Compound; System; Method; Remark; Rise of the departing fragment (at 15.71 fs) [Å]; Rise of the departing fragment (at 32.27 fs) [Å]; Rise of the departing fragment (at 47.99 fs) [Å]; Rise of the departing fragment (at 67.23 fs) [Å]; Rise of the departing fragment (at 85.19 fs) [Å]; Rise of the departing fragment (at 109.19 fs) [Å]
fluorinated monoclinic HfO2(-111), with 18.3 F per nm²; recoil ejection of HfF from the surface, kick along the outward normal to the group HfF as a whole, which has 4 Hf-O and 4 Hf-F bonds to the surface and whose Hf lies 2.02 Å below the highest atom, 1.31 nm² cell at 0 K, one trajectory after a recoil of 12.42 eV, the departing fragment being the kicked atoms with any ligands that hung on them, less any that have broken away; r2SCAN molecular dynamics; may be off, as the trajectory didn't conserve energy well; 0.54; 1.07; 1.54; 2.08; 2.52; 3.02